DFT results

Task: estimate the DFT-HSE06 result for a regular silicon-silicon bond near the interface of SiO2 with (001) silicon (structural model 2) (1.9 Å into the Si from interface 1, total charge 0, reaction: Si-Si + HF → Si-F + H-Si) (remark: one path at one site in one model; an end point may not be fully relaxed; not checked against measurements).
Answer: apparent reaction barrier measured from the isolated neutral site and gaseous HF 1.73 eV and E_FS − E(site⁰) − E(HF, gas) -0.74 eV